1. Pd2LaSi [R-3m, No. 166]: PBEsol electronic DOS in a window of about ±0.2 eV centered on the Fermi energy 0.534 states/eV per atom, mean Fermi velocity ⟨v_F⟩ 5.649 10⁵ m/s
2. NaAs [P4/mmm, No. 123]: PBEsol mass per unit volume 4.120 g/cm3, average distance from each atom to its closest neighbor 2.956 Å, lattice parameter a 2.956 Å, unit-cell parameter c 4.517 Å, average nearest-neighbor distance at the 12-coordinate As site 3.037 Å
3. anatase-type zirconia, biaxially strained by -1% in the (001) plane: PBEsol lattice strain perpendicular to the (001) planes 1.349 %
4. ZnMg5O6 [P2/m, No. 10], +2.25% shear, axes [001] and [100]: PBE (remark: without LO-TO splitting) highest-frequency Γ mode without LO–TO splitting 615 cm^-1